Relaxed structures from a DFT study of Zn on Ga's site at the Ga core of the 30° Shockley partial in GaP (F-43m)

They can include metastable forms and reference structures, such as a clean host or a free molecule. Learned potentials proposed many of the starting structures, and made any amorphous part.

The defect in the dipole's cell (Ga287P288Zn, net moment 1 μB), relaxed in r2SCAN:
576
Lattice="20.6184 -18.908 0.9328 19.5518 18.908 -0.8187 0 0 15.4207" pbc="T T T"
P 12.015 9.047 -0.346
Ga 27.62 9.83 -0.275
P 16.534 5.896 -0.174
Ga 25.438 6.674 -0.194
P 18.738 9.034 -0.157
P 25.41 9.031 -0.199
Ga 14.26 9.833 -0.225
Ga 20.965 9.816 -0.15
P 14.281 12.193 -0.203
P 21.071 2.741 -0.063
Ga 16.599 3.541 -0.109
Ga 23.286 3.53 -0.088
P 23.223 5.888 -0.142
Ga 18.764 6.676 -0.142
P 20.967 12.176 -0.118
Ga 16.52 12.974 -0.129
Ga 23.186 12.959 -0.145
P 23.211 15.319 -0.074
P 16.582 15.335 -0.048
Ga 18.82 16.128 -0.021
P 12.472 -0.441 0.141
Ga 14.627 0.398 0.054
Ga 21.185 0.384 0.051
Ga 25.834 -2.756 0.233
Ga 12.493 -2.807 0.278
P 30.421 -3.451 0.369
Ga 10.315 -6.057 0.451
Ga 30.396 -5.817 0.47
P 10.346 -3.743 0.456
P 8.069 -6.737 0.571
Ga 5.861 -2.79 0.687
Zn 32.681 -2.741 0.807
P 5.905 -0.412 0.823
Ga 3.756 0.423 0.927
P 39.637 -0.41 1.059
Ga 37.43 0.388 1.114
P 32.919 -0.392 1.224
P 4.058 2.772 1.154
Ga 6.327 3.543 1.218
P 6.385 5.904 1.318
Ga 33.196 3.624 1.432
P 33.206 5.969 1.474
Ga 8.64 6.664 1.499
P 9.213 -0.601 1.615
P 10.986 2.698 1.625
P 30.97 2.926 1.626
Ga 28.757 6.732 1.613
P 28.744 9.077 1.633
Ga 10.896 9.871 1.554
Ga 13.213 3.533 1.733
P 13.162 5.893 1.658
P 26.559 5.906 1.727
Ga 15.401 6.68 1.738
P 15.385 9.04 1.715
Ga 24.298 9.813 1.737
P 17.725 2.746 1.842
P 24.405 2.745 1.844
Ga 26.608 3.546 1.777
P 19.884 5.888 1.794
Ga 22.107 6.672 1.785
P 22.079 9.03 1.773
Ga 17.62 9.823 1.768
P 17.635 12.183 1.8
P 24.294 12.17 1.765
Ga 19.863 12.969 1.82
P 28.938 -0.392 1.945
Ga 24.541 0.387 1.945
Ga 19.948 3.531 1.852
P 19.916 15.33 1.898
Ga 22.141 16.129 1.882
P 15.651 -0.399 2.034
P 22.329 -0.404 1.979
Ga 11.305 0.375 1.994
Ga 17.863 0.392 1.993
Ga 31.004 0.642 2.003
P 18.012 -16.146 2.117
Ga 20.234 -15.346 2.087
P 20.235 -3.543 2.109
Ga 15.778 -2.757 2.134
Ga 22.46 -2.762 2.112
P 20.297 -12.983 2.163
Ga 15.872 -12.173 2.219
Ga 22.528 -12.197 2.174
P 15.87 -9.819 2.244
P 22.55 -9.834 2.202
Ga 24.787 -9.053 2.245
Ga 18.092 -9.04 2.202
P 18.068 -6.682 2.187
P 24.78 -6.689 2.221
Ga 20.293 -5.901 2.172
P 13.573 -3.559 2.222
P 26.976 -3.533 2.205
Ga 29.229 -2.748 2.226
Ga 13.612 -5.919 2.263
Ga 27.02 -5.899 2.285
Ga 9.189 -2.888 2.308
P 29.281 -9.864 2.39
Ga 11.419 -9.071 2.371
P 11.404 -6.722 2.399
P 31.537 -6.66 2.431
Ga 6.955 -5.96 2.511
P 6.974 -3.608 2.562
Ga 7.212 0.391 2.63
Ga 33.794 -5.889 2.654
P 33.841 -3.545 2.713
Ga 36.08 -2.798 2.831
P 2.73 -0.409 2.86
Ga 0.53 0.4 2.914
P 36.325 -0.424 3.026
Ga 34.146 0.403 3.084
P 7.499 2.71 3.133
P 34.262 2.779 3.324
Ga 32.1 6.729 3.423
Ga 9.779 3.446 3.477
P 9.774 5.835 3.458
P 29.86 6.023 3.543
P 12.016 9.044 3.509
Ga 29.861 3.703 3.552
Ga 12.013 6.667 3.56
Ga 14.26 9.826 3.634
Ga 27.631 9.837 3.578
P 14.351 2.742 3.703
P 27.713 2.769 3.707
Ga 16.589 3.53 3.75
P 16.528 5.888 3.682
P 23.228 5.891 3.711
Ga 18.761 6.673 3.714
Ga 25.443 6.685 3.66
P 18.74 9.032 3.697
P 25.416 9.041 3.655
Ga 20.968 9.818 3.705
P 14.281 12.188 3.657
P 20.98 12.18 3.735
Ga 16.519 12.97 3.732
Ga 23.203 12.969 3.709
Ga 27.8 0.397 3.848
P 21.075 2.743 3.789
Ga 23.287 3.532 3.765
P 16.583 15.332 3.819
P 23.256 15.334 3.778
Ga 18.815 16.126 3.842
P 19.005 -0.402 3.913
P 25.615 -0.408 3.912
Ga 14.475 0.393 3.932
Ga 21.212 0.387 3.895
P 21.332 -16.139 4.009
Ga 23.57 -15.341 4.021
Ga 19.115 -2.759 4.027
P 12.231 -0.417 4.039
Ga 16.921 -15.337 4.062
P 16.967 -12.975 4.132
P 23.64 -12.981 4.105
Ga 19.189 -12.19 4.099
P 19.201 -9.829 4.127
Ga 21.43 -9.047 4.126
P 21.412 -6.687 4.109
Ga 16.954 -5.905 4.116
Ga 23.645 -5.909 4.133
P 16.901 -3.547 4.057
P 23.588 -3.549 4.064
Ga 12.44 -2.77 4.137
Ga 25.819 -2.763 4.096
Ga 25.883 -12.201 4.168
P 25.916 -9.834 4.187
Ga 14.76 -9.047 4.184
P 14.738 -6.694 4.175
P 28.172 -6.671 4.241
P 30.444 -3.461 4.239
P 12.546 -9.839 4.267
Ga 28.161 -9.048 4.291
Ga 10.26 -5.899 4.315
Ga 30.419 -5.848 4.327
P 10.221 -3.508 4.326
P 8.061 -6.718 4.426
Ga 5.934 -2.79 4.536
Ga 32.745 -2.774 4.631
P 6.185 -0.422 4.633
Ga 3.937 0.396 4.749
P 39.574 -0.41 4.929
Ga 30.975 0.631 4.925
P 33.027 -0.414 5.009
Ga 37.372 0.398 4.989
P 4.089 2.759 4.999
Ga 6.346 3.532 5.059
P 6.394 5.898 5.162
Ga 33.202 3.623 5.271
P 33.206 5.966 5.334
Ga 8.644 6.663 5.347
P 30.986 2.898 5.428
Ga 10.897 9.86 5.412
P 10.943 2.673 5.505
P 13.15 5.875 5.517
Ga 28.75 6.742 5.494
P 28.741 9.083 5.495
Ga 13.194 3.508 5.598
Ga 26.595 3.552 5.628
P 19.886 5.887 5.647
P 26.552 5.91 5.584
Ga 15.394 6.666 5.595
Ga 22.108 6.67 5.639
P 15.385 9.028 5.57
P 22.078 9.027 5.628
Ga 17.621 9.815 5.623
Ga 24.297 9.808 5.593
P 24.289 12.163 5.626
P 17.73 2.746 5.693
P 24.395 2.746 5.702
Ga 19.952 3.53 5.706
P 17.64 12.176 5.652
Ga 19.87 12.967 5.671
P 19.928 15.329 5.745
Ga 22.152 16.134 5.723
P 15.672 -0.404 5.831
P 22.303 -0.407 5.848
P 29.025 -0.365 5.759
Ga 17.878 0.391 5.814
Ga 24.505 0.387 5.825
Ga 20.226 -15.342 5.946
P 17.999 -16.141 5.978
P 20.292 -12.98 6.02
Ga 22.523 -12.19 6.031
P 18.065 -6.684 6.048
Ga 20.29 -5.904 6.031
P 13.575 -3.565 6.044
P 20.23 -3.545 5.97
Ga 15.78 -2.762 5.973
Ga 22.453 -2.764 5.972
Ga 11.176 0.366 6.045
Ga 15.872 -12.175 6.075
P 15.869 -9.82 6.104
P 22.55 -9.829 6.057
Ga 18.09 -9.042 6.061
Ga 24.789 -9.048 6.103
P 24.785 -6.683 6.076
Ga 13.616 -5.923 6.103
Ga 27.027 -5.894 6.143
P 26.994 -3.524 6.056
Ga 29.242 -2.718 6.094
P 29.282 -9.866 6.244
Ga 11.418 -9.074 6.194
P 11.407 -6.727 6.19
P 31.533 -6.669 6.299
Ga 6.95 -5.971 6.379
Ga 9.157 -2.886 6.376
Ga 33.785 -5.908 6.508
P 6.95 -3.624 6.455
P 33.823 -3.539 6.606
P 2.761 -0.402 6.649
Ga 36.086 -2.773 6.683
Ga 0.555 0.402 6.72
Ga 7.082 0.41 6.684
P 36.242 -0.401 6.904
Ga 34.029 0.429 7.026
P 7.461 2.738 7.011
P 9.156 -0.595 7.063
P 34.231 2.79 7.189
Ga 9.756 3.466 7.347
P 9.766 5.848 7.317
Ga 32.089 6.733 7.282
Ga 29.879 3.601 7.405
P 29.872 5.957 7.388
Ga 12.011 6.667 7.417
P 12.016 9.044 7.366
Ga 27.619 9.83 7.437
P 16.536 5.892 7.536
Ga 25.437 6.675 7.521
P 25.41 9.031 7.512
Ga 14.262 9.824 7.484
P 14.286 12.189 7.506
P 14.374 2.742 7.556
P 21.069 2.741 7.648
P 27.702 2.773 7.552
Ga 16.6 3.538 7.602
Ga 23.284 3.53 7.626
P 23.222 5.888 7.569
Ga 18.766 6.674 7.569
P 18.741 9.031 7.554
Ga 20.967 9.814 7.56
P 20.97 12.174 7.592
Ga 16.528 12.969 7.58
Ga 23.189 12.958 7.566
P 23.214 15.318 7.637
P 25.656 -0.399 7.742
Ga 27.86 0.422 7.663
P 16.591 15.332 7.661
Ga 18.831 16.131 7.688
P 18.967 -0.4 7.776
Ga 14.628 0.397 7.765
Ga 21.182 0.383 7.76
P 21.34 -16.14 7.855
Ga 16.905 -15.344 7.923
Ga 23.579 -15.344 7.864
P 16.883 -3.543 7.915
P 23.596 -3.546 7.916
Ga 19.1 -2.757 7.884
Ga 25.828 -2.755 7.948
P 12.472 -0.441 7.852
P 16.96 -12.98 7.99
P 23.644 -12.983 7.951
Ga 19.184 -12.194 7.956
Ga 25.889 -12.21 8.017
P 19.201 -9.832 7.983
P 25.917 -9.841 8.04
Ga 14.748 -9.046 8.041
Ga 21.43 -9.048 7.983
P 14.723 -6.688 8.033
P 21.415 -6.688 7.964
Ga 16.942 -5.902 7.973
Ga 23.648 -5.907 7.988
Ga 12.493 -2.807 7.988
P 12.525 -9.82 8.123
Ga 28.161 -9.053 8.147
P 28.169 -6.674 8.1
P 30.426 -3.457 8.107
Ga 10.315 -6.057 8.162
Ga 30.412 -5.846 8.192
P 10.346 -3.743 8.167
P 8.069 -6.737 8.282
Ga 5.864 -2.79 8.398
Ga 32.699 -2.71 8.53
P 5.906 -0.412 8.533
Ga 3.756 0.423 8.637
P 39.628 -0.406 8.761
Ga 37.419 0.395 8.817
P 32.862 -0.358 8.926
P 4.058 2.772 8.864
Ga 6.328 3.542 8.929
P 6.384 5.904 9.029
Ga 33.164 3.607 9.153
P 33.2 5.956 9.187
Ga 8.639 6.662 9.21
P 9.214 -0.601 9.326
P 10.986 2.697 9.335
P 30.954 2.883 9.326
Ga 28.756 6.731 9.328
P 28.743 9.076 9.344
Ga 10.896 9.859 9.269
Ga 13.214 3.531 9.444
P 13.162 5.891 9.369
P 26.558 5.902 9.439
Ga 15.402 6.676 9.447
P 15.388 9.035 9.423
Ga 24.299 9.812 9.449
Ga 26.611 3.541 9.501
P 19.885 5.887 9.505
Ga 22.108 6.671 9.498
P 22.079 9.029 9.485
Ga 17.622 9.82 9.478
P 17.638 12.181 9.509
P 24.295 12.169 9.476
Ga 19.866 12.968 9.528
P 28.888 -0.399 9.614
P 17.726 2.745 9.554
P 24.404 2.745 9.557
Ga 19.949 3.53 9.565
P 19.92 15.33 9.607
Ga 22.144 16.129 9.591
P 15.653 -0.399 9.745
P 22.322 -0.406 9.69
Ga 11.305 0.375 9.705
Ga 17.865 0.392 9.706
Ga 24.532 0.386 9.662
P 18.006 -16.144 9.827
Ga 20.231 -15.346 9.796
P 20.231 -3.545 9.818
Ga 15.778 -2.757 9.844
Ga 22.455 -2.764 9.822
P 20.294 -12.985 9.873
Ga 15.864 -12.18 9.931
Ga 22.526 -12.199 9.884
P 22.549 -9.836 9.912
Ga 18.088 -9.044 9.913
P 18.066 -6.685 9.897
P 24.777 -6.692 9.931
Ga 20.29 -5.904 9.882
P 13.573 -3.56 9.933
P 26.973 -3.54 9.914
P 15.867 -9.825 9.955
Ga 24.786 -9.055 9.956
Ga 13.612 -5.919 9.974
Ga 27.016 -5.903 10.002
Ga 9.19 -2.889 10.019
Ga 29.21 -2.724 9.966
Ga 30.942 0.622 9.955
P 29.28 -9.866 10.102
Ga 11.418 -9.071 10.083
P 11.404 -6.722 10.11
P 31.535 -6.67 10.154
Ga 6.956 -5.96 10.223
P 6.975 -3.608 10.273
Ga 7.212 0.391 10.341
Ga 33.789 -5.914 10.358
P 33.837 -3.551 10.434
Ga 36.102 -2.784 10.533
P 2.726 -0.408 10.567
Ga 0.524 0.401 10.622
P 36.333 -0.421 10.733
Ga 34.14 0.359 10.833
P 7.498 2.709 10.844
P 34.248 2.753 11.033
Ga 32.097 6.726 11.135
Ga 9.779 3.446 11.188
P 9.774 5.834 11.169
P 12.015 9.041 11.223
Ga 29.886 3.693 11.267
P 29.859 6.017 11.253
Ga 12.013 6.665 11.271
Ga 14.26 9.823 11.337
Ga 27.631 9.835 11.289
P 14.351 2.742 11.414
P 27.729 2.753 11.416
P 16.528 5.889 11.393
P 23.23 5.889 11.424
Ga 18.761 6.673 11.425
Ga 25.446 6.682 11.372
P 18.74 9.033 11.409
P 25.417 9.04 11.366
Ga 20.967 9.819 11.415
P 14.281 12.183 11.36
P 20.979 12.181 11.446
Ga 16.519 12.97 11.438
Ga 23.202 12.97 11.42
P 21.077 2.743 11.502
Ga 16.589 3.53 11.461
Ga 23.291 3.53 11.48
P 16.58 15.33 11.526
P 23.255 15.335 11.489
Ga 18.813 16.126 11.546
P 19.008 -0.402 11.626
P 25.608 -0.41 11.624
Ga 14.476 0.393 11.643
Ga 21.216 0.386 11.612
Ga 27.805 0.368 11.561
P 21.33 -16.14 11.718
Ga 23.569 -15.342 11.731
Ga 19.116 -2.759 11.739
P 12.232 -0.416 11.75
Ga 16.903 -15.349 11.774
P 16.961 -12.983 11.842
P 23.64 -12.982 11.815
Ga 19.184 -12.195 11.809
P 19.198 -9.833 11.837
Ga 21.426 -9.05 11.836
P 21.409 -6.69 11.818
Ga 16.954 -5.905 11.827
Ga 23.641 -5.912 11.843
P 23.582 -3.553 11.77
P 16.902 -3.547 11.768
Ga 12.44 -2.77 11.848
Ga 25.812 -2.764 11.806
Ga 25.883 -12.201 11.879
P 25.915 -9.835 11.897
Ga 14.759 -9.048 11.894
P 14.738 -6.694 11.885
P 12.546 -9.84 11.977
Ga 28.16 -9.047 12.004
P 28.172 -6.67 11.954
Ga 10.26 -5.899 12.025
Ga 30.417 -5.835 12.048
P 10.222 -3.508 12.037
P 30.442 -3.447 11.957
P 8.061 -6.719 12.137
Ga 5.933 -2.79 12.247
P 6.183 -0.422 12.342
Ga 32.75 -2.758 12.388
Ga 31.014 0.61 12.45
Ga 3.934 0.396 12.459
P 39.576 -0.411 12.638
Ga 37.374 0.393 12.711
P 4.087 2.758 12.709
P 33.065 -0.422 12.781
Ga 6.345 3.531 12.769
P 6.394 5.897 12.872
Ga 33.19 3.614 12.983
P 33.209 5.962 13.041
P 30.995 2.863 13.141
Ga 8.643 6.663 13.058
Ga 10.895 9.869 13.122
P 10.943 2.673 13.215
P 13.15 5.876 13.229
Ga 28.754 6.739 13.202
P 28.742 9.082 13.207
Ga 13.193 3.509 13.309
Ga 26.609 3.543 13.33
P 26.557 5.905 13.294
Ga 15.393 6.67 13.304
Ga 22.108 6.67 13.349
P 15.382 9.033 13.28
P 22.078 9.028 13.339
Ga 17.618 9.818 13.332
Ga 24.297 9.808 13.303
P 24.288 12.164 13.336
P 17.73 2.747 13.405
P 24.404 2.744 13.414
Ga 19.952 3.531 13.417
P 19.886 5.888 13.358
P 17.636 12.179 13.363
Ga 19.865 12.968 13.38
Ga 22.147 16.134 13.433
P 15.673 -0.404 13.542
P 29.071 -0.358 13.457
Ga 17.878 0.392 13.526
Ga 24.522 0.385 13.543
P 19.922 15.33 13.455
P 22.314 -0.406 13.565
P 17.997 -16.143 13.686
Ga 20.222 -15.344 13.655
P 20.291 -12.982 13.729
Ga 22.522 -12.192 13.741
Ga 20.29 -5.903 13.741
P 20.232 -3.545 13.681
Ga 15.78 -2.761 13.683
Ga 22.456 -2.764 13.683
Ga 15.871 -12.176 13.785
P 15.87 -9.821 13.814
P 22.549 -9.831 13.767
Ga 18.091 -9.041 13.771
Ga 24.786 -9.049 13.813
P 18.066 -6.683 13.758
P 24.782 -6.686 13.785
Ga 13.617 -5.922 13.813
P 13.576 -3.565 13.754
P 26.984 -3.525 13.756
Ga 29.23 -2.71 13.823
Ga 11.175 0.366 13.755
Ga 11.419 -9.074 13.904
P 11.407 -6.727 13.9
Ga 27.022 -5.891 13.854
P 29.281 -9.866 13.955
P 31.534 -6.664 14.01
Ga 6.949 -5.971 14.089
Ga 9.157 -2.886 14.087
Ga 33.791 -5.894 14.21
P 6.949 -3.624 14.166
P 33.82 -3.558 14.319
Ga 36.059 -2.787 14.39
P 2.76 -0.402 14.36
Ga 0.554 0.4 14.433
Ga 7.08 0.41 14.394
P 36.266 -0.413 14.63
P 7.46 2.738 14.721
P 9.155 -0.594 14.772
Ga 34.063 0.427 14.755
P 34.245 2.795 14.893
P 9.766 5.848 15.027
Ga 32.094 6.736 14.985
Ga 9.755 3.467 15.057
Ga 29.894 3.602 15.086
P 29.878 5.957 15.1
Ga 12.01 6.671 15.127
P 14.373 2.742 15.267
P 27.717 2.774 15.265
Ga 27.911 0.424 15.355
P 18.969 -0.4 15.487
P 25.693 -0.396 15.463
P 21.339 -16.141 15.564
Ga 16.911 -15.339 15.634
Ga 23.577 -15.345 15.574
P 16.885 -3.541 15.625
P 23.599 -3.543 15.626
Ga 19.103 -2.757 15.594
P 16.966 -12.976 15.699
P 23.642 -12.985 15.661
Ga 19.188 -12.191 15.667
Ga 25.886 -12.212 15.727
P 19.204 -9.829 15.693
P 25.914 -9.844 15.75
Ga 14.75 -9.044 15.749
Ga 21.432 -9.046 15.693
P 14.724 -6.686 15.743
P 21.417 -6.685 15.674
Ga 16.944 -5.901 15.683
Ga 23.65 -5.904 15.698
P 12.527 -9.818 15.832
P 28.164 -6.68 15.806
Ga 28.156 -9.054 15.856
